{"compound": "Al4As4SeZn", "space_group": "No. 160", "system": "hole transport", "method": "r2SCAN + spin-orbit coupling", "maximum power factor per unit relaxation time (PF/τ) for Seebeck magnitudes ≥ 100 μV/K at 300 K [×10¹⁰ W/(m K² s)]": 2.8, "maximum power factor per unit relaxation time (PF/τ) for Seebeck magnitudes ≥ 100 μV/K at 600 K [×10¹⁰ W/(m K² s)]": 13}
{"compound": "alpha-Ca2O7P2", "system": "hole transport", "method": "HSE06 + spin-orbit coupling", "remark": "The holes are so heavy that they may hop rather than move in bands, which the calculation assumes", "highest power factor normalised by the relaxation time at 300 K [×10¹⁰ W/(m K² s)]": 6.5, "highest power factor normalised by the relaxation time at 600 K [×10¹⁰ W/(m K² s)]": 7.5, "highest power factor normalised by the relaxation time at 900 K [×10¹⁰ W/(m K² s)]": 7.7}